Calculated properties

ZrTi2N3 (P-3m1), P-3m1 order with 17% unlike pairs
functional: PBE
density of electronic states g(E) within roughly 0.4 eV on either side of the Fermi level: 0.376 states/eV per atom

Ni8PtFe3 (No. 47)
functional: PBEsol
density of electronic states g(E) within roughly 0.4 eV on either side of the Fermi level: 0.912 states/eV per atom
degree of spin polarisation around E_F: -55.61 %
max. atomic spin moment m_s: 2.870 μB

chromium nitride (No. 139), -1.2% biaxial strain in the (001) plane
functional: PW91
density of electronic states g(E) within roughly 0.4 eV on either side of the Fermi level: 0.601 states/eV per atom
max. atomic spin moment m_s: 1.922 μB
experiment: unstrained CrN (phase not stated): ordered moment 2.4 μB (for Cr, 77 K)

Mo3W4N7 (No. 187), P-6m2 order with 14% unlike pairs
functional: r2SCAN
density of electronic states g(E) within roughly 0.4 eV on either side of the Fermi level: 0.519 states/eV per atom
energy measured from that of the P-6m2 ordering with an unlike-pair fraction of 21%: 4.798 meV/atom